Simulation summary

- BaPbBiSb (space group Pmmm): r2SCAN+rVV10 spectral width of the hyperbolic region 0.00 eV, chroma 6, lightness L* 88, redness (a*) -2, colour coordinate b* 6, plasma energy (minimum over polarisation directions) 4.36 eV
- CaMg3CdB (space group P-3m1): r2SCAN spectral width of the hyperbolic region 0.00 eV, chroma 4, lightness L* 95, redness (a*) -1, colour coordinate b* 4, plasma energy (minimum over polarisation directions) 2.21 eV
- LiSn (space group No. 10): r2SCAN spectral width of the hyperbolic region 0.00 eV, chroma 2, lightness L* 89, redness (a*) -2, colour coordinate b* 0.00, plasma energy (minimum over polarisation directions) 4.43 eV
- Na2Hg3PbBi4 (space group No. 123): r2SCAN+rVV10 spectral width of the hyperbolic region 0.00 eV, chroma 6, lightness L* 88, redness (a*) -4, colour coordinate b* 5, plasma energy (minimum over polarisation directions) 2.33 eV
- BaPtP (space group P213): r2SCAN spectral width of the hyperbolic region 0.00 eV, chroma 3, lightness L* 70, redness (a*) -3, colour coordinate b* 0.00, plasma energy (minimum over polarisation directions) 1.69 eV
- SrCu2Al (space group No. 166): r2SCAN spectral width of the hyperbolic region 0.16 eV, chroma 9, lightness L* 83, redness (a*) -5, colour coordinate b* 8, plasma energy (minimum over polarisation directions) 2.80 eV
- LuSeS2 (space group No. 63): r2SCAN spectral width of the hyperbolic region 2.65 eV, chroma 12, lightness L* 85, redness (a*) -4, colour coordinate b* 11, plasma energy (minimum over polarisation directions) 0.29 eV
- Lu5PtTe4 (space group No. 87): r2SCAN+rVV10 spectral width of the hyperbolic region 0.00 eV, chroma 2, lightness L* 65, redness (a*) -1, colour coordinate b* -2, plasma energy (minimum over polarisation directions) 1.89 eV
- NaRh2P2 (space group No. 139): r2SCAN spectral width of the hyperbolic region 0.00 eV, chroma 7, lightness L* 70, redness (a*) -2, colour coordinate b* -7, plasma energy (minimum over polarisation directions) 2.13 eV
- ScCoP (space group No. 62): r2SCAN spectral width of the hyperbolic region 0.00 eV, chroma 4, lightness L* 76, redness (a*) -1, colour coordinate b* 4, plasma energy (minimum over polarisation directions) 1.57 eV
- TlHfS2 (space group P63/mmc): r2SCAN spectral width of the hyperbolic region 0.82 eV, chroma 4, lightness L* 53, redness (a*) 2, colour coordinate b* -3, plasma energy (minimum over polarisation directions) 1.21 eV
- LiInGa (space group No. 62): r2SCAN spectral width of the hyperbolic region 0.00 eV, chroma 4, lightness L* 83, redness (a*) 3, colour coordinate b* -3, plasma energy (minimum over polarisation directions) 3.23 eV
- NiAs-type TiS: r2SCAN+rVV10 spectral width of the hyperbolic region 0.00 eV, chroma 3, lightness L* 79, redness (a*) 0.00, colour coordinate b* 3, plasma energy (minimum over polarisation directions) 3.37 eV
- ScVPt6 (space group No. 225): r2SCAN spectral width of the hyperbolic region 0.00 eV, chroma 3, lightness L* 81, redness (a*) 0.00, colour coordinate b* -3, plasma energy (minimum over polarisation directions) 4.29 eV
- YPt2 (space group No. 227): r2SCAN spectral width of the hyperbolic region 0.00 eV, chroma 5, lightness L* 84, redness (a*) -4, colour coordinate b* 1, plasma energy (minimum over polarisation directions) 3.73 eV
- NbSe3 (space group Immm): r2SCAN+rVV10 spectral width of the hyperbolic region 0.55 eV, chroma 8, lightness L* 64, redness (a*) 8, colour coordinate b* -2, plasma energy (minimum over polarisation directions) 1.79 eV
- CaPtBi (space group No. 62): r2SCAN+rVV10 spectral width of the hyperbolic region 0.00 eV, chroma 2, lightness L* 73, redness (a*) 1, colour coordinate b* 2, plasma energy (minimum over polarisation directions) 2.87 eV
- A15 Ti3Hg: r2SCAN spectral width of the hyperbolic region 0.00 eV, chroma 11, lightness L* 83, redness (a*) -2, colour coordinate b* 11, plasma energy (minimum over polarisation directions) 2.52 eV
- Mg3Ag (space group No. 225): r2SCAN spectral width of the hyperbolic region 0.00 eV, chroma 1, lightness L* 93, redness (a*) 1, colour coordinate b* 0.00, plasma energy (minimum over polarisation directions) 7.15 eV
- Mg3Au2Sn3 (space group No. 44): r2SCAN spectral width of the hyperbolic region 0.00 eV, chroma 32, lightness L* 69, redness (a*) 32, colour coordinate b* -3, plasma energy (minimum over polarisation directions) 5.00 eV
- SrTl (space group No. 221): r2SCAN spectral width of the hyperbolic region 0.00 eV, chroma 17, lightness L* 80, redness (a*) 17, colour coordinate b* -1, plasma energy (minimum over polarisation directions) 5.77 eV
- Mg2ZnIn (space group No. 225): r2SCAN spectral width of the hyperbolic region 0.00 eV, lightness L* 88, plasma energy (minimum over polarisation directions) 8.94 eV
- MgAlSi (space group No. 62): r2SCAN spectral width of the hyperbolic region 0.00 eV, chroma 9, lightness L* 79, redness (a*) 2, colour coordinate b* -9, plasma energy (minimum over polarisation directions) 3.34 eV
- Mg3Pd (space group No. 225): r2SCAN spectral width of the hyperbolic region 0.00 eV, chroma 14, lightness L* 80, redness (a*) -10, colour coordinate b* -9, plasma energy (minimum over polarisation directions) 7.53 eV
- AuBe (space group No. 198): r2SCAN spectral width of the hyperbolic region 0.00 eV, chroma 13, lightness L* 83, redness (a*) 3, colour coordinate b* 12, plasma energy (minimum over polarisation directions) 5.31 eV
- Mg2Pt (space group Pnma): r2SCAN spectral width of the hyperbolic region 0.00 eV, chroma 11, lightness L* 90, redness (a*) -1, colour coordinate b* 11, plasma energy (minimum over polarisation directions) 5.73 eV
- Ga4Al6Sn (space group I4/mmm): r2SCAN spectral width of the hyperbolic region 0.00 eV, chroma 0.00, lightness L* 97, redness (a*) 0.00, colour coordinate b* 0.00, plasma energy (minimum over polarisation directions) 7.83 eV
- BaZnSb2 (space group No. 129): r2SCAN+rVV10 spectral width of the hyperbolic region 1.13 eV, chroma 16, lightness L* 63, redness (a*) 2, colour coordinate b* -16, plasma energy (minimum over polarisation directions) 0.74 eV
- Ti2O3 (space group No. 115): r2SCAN+rVV10 spectral width of the hyperbolic region 0.00 eV, chroma 21, lightness L* 74, redness (a*) -2, colour coordinate b* 21, flat-surface solar absorptance 54 %
- Sr5Au4Te3 (space group No. 164): r2SCAN+rVV10 spectral width of the hyperbolic region 0.19 eV, chroma 17, lightness L* 63, redness (a*) 8, colour coordinate b* 14, plasma energy (minimum over polarisation directions) 0.91 eV
- CaMgSn (space group No. 62): r2SCAN spectral width of the hyperbolic region 0.00 eV, chroma 5, lightness L* 81, redness (a*) -5, colour coordinate b* 0.00, flat-surface solar absorptance 48 %
- SrCdSbP (space group No. 129): r2SCAN+rVV10 spectral width of the hyperbolic region 1.31 eV, chroma 8, lightness L* 61, redness (a*) 2, colour coordinate b* -7, plasma energy (minimum over polarisation directions) 0.20 eV